DFT (r2SCAN) run on Ni at the Σ5 (001) twist grain boundary in fcc Cu, substituting on the most open Cu site, one solute atom per 0.64 nm² (remark: this method missed its lab check) finished: segregation energy from a substitutional site in bulk Cu (negative if bound) = 0.18 eV